Within r²SCAN+rVV10, an S atom (bonded to H and C, and to Zr of the surface) of intact adsorbed PhSH on hydroxylated monoclinic ZrO2 (-111) facet with 4.5 μ-OH groups per nm² (coverage 0.75 × 10¹⁴ cm⁻²) (remark: at best metastable, as a reacted form is lower) is found to have a bond length S-H of 1.35 Å, a bond length S-C of 1.77 Å, a bond length S-Zr (to the surface) of 2.91 Å and a height above the adsorbate-free surface's top heavy atom of 1.3 Å.